a free-standing (100) film of 5 cation layers cut from polar orthorhombic (Pca21) ZrO2, polar axis c, bare
functional: LDA on r2SCAN+rVV10 geometries
remark: not checked against measurements
total energy of the corresponding bulk phase relative to the bulk m-phase (P21/c): 40.1 meV per cation

a free-standing (101) film of 8 cation layers cut from polar orthorhombic (Pca21) HfO2, polar axis c, 1×2 cell, with 1 × (F⁻ added on the positive face and O replaced by F on the negative face) per 73 Å² cell
functional: r2SCAN on r2SCAN+rVV10 geometries
remark: not checked against measurements
total energy of the corresponding bulk phase relative to the bulk m-phase (P21/c): 61.7 meV per cation
vacuum level (VL) offset of the +P face with respect to the −P face: -1.48 eV

a free-standing (112) film of 6 cation layers cut from tetragonal (P42/nmc) Hf0.5Zr0.5O2, indexed on a 3.6 × 3.6 × 5.2 Å cell, Hf and Zr in alternate planes, bare
functional: r2SCAN+rVV10
remark: not checked against measurements
total energy of the corresponding bulk phase relative to the bulk m-phase (P21/c): 94.9 meV per cation